Simulation summary

HSE06+SOC run on MgZnTe2 in Cm, electrons finished: S at carrier concentration 1e+18 cm⁻³ and T = 300 K = -271 uV/K, S at carrier concentration 1e+19 cm⁻³ and T = 300 K = -104 uV/K, S at carrier concentration 1e+20 cm⁻³ and T = 300 K = -54 uV/K